Computed values

monoclinic HfO2 (P21/c), Ru on Hf's site | r²SCAN | Bader charge of the Ru atom (defect charge +3) 2.30 e | Bader charge of the Ru atom (defect charge +2) 2.23 e | Bader charge of the Ru atom (defect charge +1) 2.15 e | Bader charge of the Ru atom (defect charge 0) 1.88 e | Bader charge of the Ru atom (defect charge -1) 1.56 e | Bader charge of the Ru atom (defect charge -2) 1.17 e